hybrid DFT (HSE06) gives trigonal MgO₆P₂ (P3̄1m) (at the lattice parameters of MgAs₂O₆) (remark: without LO-TO splitting) a top optical phonon of 830 cm-1. DFT (PBEsol) gives rhombohedral Cu₃Ir₄ (R3) (remark: without LO-TO splitting) a top optical phonon of 225 cm-1. PET-OMAD-S (machine-learned potential) gives La2Ru2GeSi (P4mm) (at 2 GPa) (remark: without LO-TO splitting) a top optical phonon of 343 cm-1. PET-OMat-S (machine-learned potential) gives Pb3Si11 (I-4m2) (remark: without LO-TO splitting) a top optical phonon of 458 cm-1. DFT (PBEsol) gives rhombohedral Al₃As₅BGa (R3m) (biaxial ε∥ = -0.75%, (0001) plane) (remark: without LO-TO splitting) a top optical phonon of 624 cm-1. hybrid DFT (HSE06) predicts that tetragonal CuFePd₂ (P4/mmm) (uniaxially strained by +0.75% along [001]) (remark: doubtful: the cells may be in different spin or electronic states, so their differences needn't come from the stated change; without LO-TO splitting) has a top optical phonon of 231 cm-1. PET-OMAD-S (machine-learned potential) predicts that tetragonal MoPt₃ (P4/mmm) (remark: without LO-TO splitting) has a top optical phonon of 235 cm-1. hybrid DFT (HSE06) predicts that hexagonal SeTi₂ (P6₃/mmc) (biaxial ε∥ = -1.2%, (0001) plane) (remark: without LO-TO splitting) has a top optical phonon of 351 cm-1.